Calculated properties

compound & symmetry & system & method & remark & result \\
\hline
BaAu₂In₂ & Pnma, orthorhombic & relaxed using the r2SCAN functional, b the shortest axis and c the longest & r2SCAN + SOC & - & ballistic conductance per unit area across the (001) plane 0.243 ×10¹⁵ S/m²; ballistic conductance per unit area across the (100) plane 0.271 ×10¹⁵ S/m²; ballistic conductance per unit area across the (010) plane 0.450 ×10¹⁵ S/m²; ballistic conductance per unit area across the (110) plane 0.424 ×10¹⁵ S/m²; ballistic conductance per unit area across the (101) plane 0.271 ×10¹⁵ S/m²; ballistic conductance per unit area across the (011) plane 0.433 ×10¹⁵ S/m² \\
CaNi₂Si & P6₃/mmc, hexagonal & - & RPBE & not checked against measurements & ballistic conductance per unit area across the (0001) plane 0.327 ×10¹⁵ S/m²; ballistic conductance per unit area across the (101̄0) plane 0.899 ×10¹⁵ S/m²; ballistic conductance per unit area across the (112̄0) plane 0.878 ×10¹⁵ S/m²; ballistic conductance per unit area across the (101̄1) plane 0.857 ×10¹⁵ S/m²; mean ballistic G/A, averaged over all planes 0.739 ×10¹⁵ S/m² \\
CsCl-type osmium monosilicide & - & geometry optimized at the r²SCAN level & r2SCAN meta-GGA & - & ballistic conductance per unit area across the (001) plane 0.441 ×10¹⁵ S/m²; ballistic conductance per unit area across the (110) plane 0.469 ×10¹⁵ S/m²; ballistic conductance per unit area across the (111) plane 0.483 ×10¹⁵ S/m² \\
L12 scandium trialuminide & - & - & TASK & not checked against measurements & ballistic conductance per unit area across the (001) plane 0.568 ×10¹⁵ S/m²; ballistic conductance per unit area across the (110) plane 0.558 ×10¹⁵ S/m²; ballistic conductance per unit area across the (111) plane 0.532 ×10¹⁵ S/m²; mean ballistic G/A, averaged over all planes 0.556 ×10¹⁵ S/m² \\